Calculated properties

compound & space group & system & theory & result \\
\hline
BaCa5Te6 & C2/m & at 600 K & r2SCAN+rVV10 & phonon thermal conductivity along the a axis 2.2 W m⁻¹ K⁻¹; κ$_L$ along b 2.0 W m⁻¹ K⁻¹; lattice thermal conductivity along the c axis 2.3 W m⁻¹ K⁻¹ \\
monoclinic RbAuI$_4$O$_{12}$ & C2 & at 300 K & DFT (r2SCAN) & phonon thermal conductivity along the a axis 1.1 W m⁻¹ K⁻¹; κ$_L$ along b 0.56 W m⁻¹ K⁻¹; lattice thermal conductivity along the c axis 1.1 W m⁻¹ K⁻¹ \\
AgAlGe2O6 & C2/c & at 300 K & DFT (r2SCAN) & phonon thermal conductivity 1.6 W m⁻¹ K⁻¹; monoisotopic lattice thermal conductivity 1.6 W m⁻¹ K⁻¹; phonon thermal conductivity for a grain size of 100 nm 1.5 W m⁻¹ K⁻¹; lattice heat diffusivity 0.74 mm²/s; volumetric heat capacity at constant volume 2.19 MJ/(m³ K); heat-capacity-weighted anharmonic linewidth-to-frequency ratio in percent 4.3 \\
cubic FeCo$_5$S$_8$ & F$\bar{4}$3m & at 600 K & DFT (r2SCAN) & phonon thermal conductivity 9.8 W m⁻¹ K⁻¹; monoisotopic lattice thermal conductivity 9.8 W m⁻¹ K⁻¹; phonon thermal conductivity for a grain size of 100 nm 6.0 W m⁻¹ K⁻¹; lattice heat diffusivity 3.7 mm²/s; volumetric heat capacity at constant volume 2.62 MJ/(m³ K); heat-capacity-weighted anharmonic linewidth-to-frequency ratio in percent 1.2 \\